Formula, Space group, Method, Result
Al₂SSe₂, "Imm2, no. 44", PET-OMAD-S+D3(BJ) (machine-learned potential), G_Hill 22.69 GPa; modulus of elasticity (Hill average) 56.96 GPa; VRH Poisson's ratio 0.255; longitudinal sound speed in the polycrystalline material 4.359 km/s; transverse sound velocity vt of the polycrystalline aggregate 2.498 km/s; Debye temperature from elastic constants 293.6 K
YSc3O8, Cm, MACE-MPA-0 (machine-learned potential), G_Hill 62.22 GPa; modulus of elasticity (Hill average) 166.1 GPa; VRH Poisson's ratio 0.335; longitudinal sound speed in the polycrystalline material 7.708 km/s; transverse sound velocity vt of the polycrystalline aggregate 3.839 km/s; Debye temperature from elastic constants 567.7 K
CaHgO₂, "P6₃/mmc, no. 194", MACE-MPA-0 (machine-learned potential), G_Hill 15.70 GPa; modulus of elasticity (Hill average) 43.57 GPa; elastic stiffness coefficient c11 83.53 GPa; elastic stiffness coefficient c12 32.08 GPa; elastic stiffness coefficient c13 46.07 GPa; elastic stiffness coefficient c33 236.2 GPa
CaInGeH, "P3m1, no. 156", DFT-PBEsol, G_Hill 31.66 GPa; modulus of elasticity (Hill average) 77.65 GPa; elastic stiffness coefficient c11 117.4 GPa; elastic stiffness coefficient c12 39.09 GPa; elastic stiffness coefficient c13 22.48 GPa
Ba2RuRhSn2, P-4m2, PET-MAD-S 1.6 (machine-learned potential), G_Hill 21.61 GPa; modulus of elasticity (Hill average) 54.50 GPa; elastic stiffness coefficient c11 86.00 GPa; elastic stiffness coefficient c12 34.63 GPa; elastic stiffness coefficient c13 22.61 GPa; elastic stiffness coefficient c33 40.25 GPa
Sc₂Se₃, "R-3c, no. 167", PET-MAD-S 1.6 (machine-learned potential), G_Hill 34.27 GPa; modulus of elasticity (Hill average) 88.36 GPa; elastic stiffness coefficient c11 109.7 GPa; elastic stiffness coefficient c12 47.87 GPa; elastic stiffness coefficient c13 49.60 GPa; elastic stiffness coefficient c33 115.7 GPa
Al₂NP, "Pmn2₁, no. 31", DFT-PBEsol, G_Hill 51.33 GPa; modulus of elasticity (Hill average) 134.7 GPa; VRH Poisson's ratio 0.312; empirically estimated Vickers hardness 7.751 GPa; longitudinal sound speed in the polycrystalline material 8.157 km/s; transverse sound velocity vt of the polycrystalline aggregate 4.267 km/s
AuPd, "Pmmn, no. 59", DFT-r2SCAN, G_Hill 41.56 GPa; modulus of elasticity (Hill average) 115.3 GPa; VRH Poisson's ratio 0.387; longitudinal sound speed in the polycrystalline material 3.808 km/s; transverse sound velocity vt of the polycrystalline aggregate 1.637 km/s; Debye temperature from elastic constants 217.5 K